Calculated properties

When CaPbF6 (No. 225) (at 2 GPa) is calculated with hybrid DFT (HSE06), the theoretical direct gap Eg,dir is 6.170 eV. We ran DFT-LDA on Ta4Nb3 (No. 191) (-3.6% biaxial strain in the (0001) plane) and found that its theoretical energy gap is 0.00 eV. When Pd4AuIn (No. 12) (at 12 GPa) is calculated with PET-MAD-S 1.6 (machine-learned potential), the lowest zone-center optical phonon frequency (negative if imaginary) is 108.2 cm^-1. When GaVO4 (No. 88) is calculated with DFT (PBEsol), the bulk modulus B is 45 GPa. We ran HSEsol on SrIrCuZn (No. 160) and found that its electronic DOS in a window of about ±0.2 eV centered on the Fermi energy is 0.309 states/eV per atom and its Fermi-surface average of vF is 6.229 10⁵ m/s. When HfTiNi6 (P-6m2) is calculated with PET-OMat-S (machine-learned potential), the C44 is 68.78 GPa, the Poisson's ratio (Voigt–Reuss–Hill average) is 0.313, the polycrystalline longitudinal sound velocity is 5.519 km s⁻¹, the vt (polycrystal) is 2.882 km s⁻¹ and the θD from the mean sound velocity is 416.1 K. When rutile VO2 (+1.5% biaxial strain in the (110) plane) is calculated with DFT-LDA, the electronic DOS in a window of about ±0.2 eV centered on the Fermi energy is 0.648 states/eV per atom, the spin polarization near the Fermi level is 69.24 % and the max. atomic spin moment ms is 0.891 μB. When Zn2Al (No. 139) is calculated with optB88-vdW (remark: without LO-TO splitting), the highest optical phonon frequency at Γ is 312 cm^-1.